Compound; Space group; Case; Theory; Remark; Result
Hf; P63/mmc; C migration by the interstitial mechanism, in the fastest direction, nearly isotropic, under 1 bar each of CH4 and H2, as if the solution stayed dilute and no compound formed; PBEsol + harmonic transition-state theory on rescaled r2SCAN geometries and vibrations; "the same calculation in r2SCAN missed its lab check on diffusivities; beyond the dilute limit, so only a formal value"; "base-10 logarithm of the permeability in atoms per meter per second at 100 °C 4.1; base-10 logarithm of the permeability in atoms per meter per second at 400 °C 14.8; base-10 logarithm of the permeability in atoms per meter per second at 800 °C 20.1"
cubic Ni3Si; Pm-3m, cubic; interstitial I (I(i)) diffusion, lowest-energy state has I occupying a Si site with that Si displaced, I2 partial pressure 1 bar, assuming dilute solution and no compound; r2SCAN+rVV10 + harmonic transition-state theory on rescaled r2SCAN geometries and vibrations; "not checked against measurements; the lowest interstitial has a host atom off its site, which may take a high barrier to reach; the whole cell distorts with the interstitial, so it may depend much on the cell's size; the small cell strains the interstitial, raising its energy; the small cell strains the saddle, raising its energy; one saddle of the network is mostly a move of host atoms, with an assumed prefactor; a lower path may have been missed; reaching this path from the most stable site may cost more"; "base-10 logarithm of the permeability in atoms per meter per second at 100 °C -117.2; base-10 logarithm of the permeability in atoms per meter per second at 400 °C -57.3; base-10 logarithm of the permeability in atoms per meter per second at 800 °C -29.4"
orthorhombic TiSi2; Cmcm, orthorhombic; interstitial He (He(i)) diffusion, along the fastest direction [001], He pressure of 1 bar, assuming a dilute solution and no compound formation; r2SCAN + harmonic transition-state theory; "not checked against measurements; the barrier within one plane is at rougher settings; reaching this path from the most stable site may cost more"; "base-10 logarithm of the permeability in atoms per meter per second at 100 °C -51.5; base-10 logarithm of the permeability in atoms per meter per second at 400 °C -21.6; base-10 logarithm of the permeability in atoms per meter per second at 800 °C -7.7"
orthorhombic IrSi; Pnma, orthorhombic; interstitial Cl (Cl(i)) diffusion, HCl/H2 atmosphere with 1 bar of each gas, along the fastest direction [010], extrapolated from the dilute regime assuming no compound forms; PBEsol + harmonic transition-state theory on rescaled r2SCAN geometries and vibrations; "not checked against measurements; the small cell strains the interstitial, raising its energy; the small cell strains the saddle, raising its energy"; "base-10 logarithm of the permeability in atoms per meter per second at 100 °C -70.2; base-10 logarithm of the permeability in atoms per meter per second at 400 °C -31.5; base-10 logarithm of the permeability in atoms per meter per second at 800 °C -13.5"
hexagonal Co; P63/mmc, hexagonal; interstitial S (S(i)) diffusion, ferromagnetic, along the fastest direction, lying in the (001) plane, at 1 bar S2, assuming a dilute solution with no compound formation; r2SCAN + harmonic transition-state theory on rescaled RPBE geometries and vibrations; "not checked against measurements; this functional tends to overestimate metals' moments"; "base-10 logarithm of the permeability in atoms per meter per second at 100 °C -17.3; base-10 logarithm of the permeability in atoms per meter per second at 400 °C -1.5; base-10 logarithm of the permeability in atoms per meter per second at 800 °C 6.0"
hexagonal Ti2AlC; P63/mmc, hexagonal; interstitial Cl (Cl(i)) diffusion, direction of maximum diffusivity, lying in (001), in 1 bar HCl + 1 bar H2, extrapolated from the dilute limit ignoring compound formation; PBEsol + harmonic transition-state theory on rescaled r2SCAN geometries and vibrations; "not checked against measurements; one saddle of the network is mostly a move of host atoms, with an assumed prefactor; a lower path may have been missed"; "base-10 logarithm of the permeability in atoms per meter per second at 100 °C -16.9; base-10 logarithm of the permeability in atoms per meter per second at 400 °C -1.5; base-10 logarithm of the permeability in atoms per meter per second at 800 °C 5.8"
cubic W; Pm-3n, cubic; interstitial Br (Br(i)) diffusion, Br2 pressure of 1 bar, dilute limit assumed, compound phases excluded; PBEsol + harmonic transition-state theory on rescaled r2SCAN geometries and vibrations; "not checked against measurements; the small cell strains the saddle, raising its energy"; "base-10 logarithm of the permeability in atoms per meter per second at 100 °C -107.8; base-10 logarithm of the permeability in atoms per meter per second at 400 °C -52.1; base-10 logarithm of the permeability in atoms per meter per second at 800 °C -26.2"
cubic Al3Sc; Pm-3m, cubic; interstitial S (S(i)) diffusion, p(H2S) = p(H2) = 1 bar, assuming a dilute solution and no compound formation; PBEsol + harmonic transition-state theory on rescaled r2SCAN geometries and vibrations; not checked against measurements; base-10 logarithm of the permeability in atoms per meter per second at 400 °C -1.5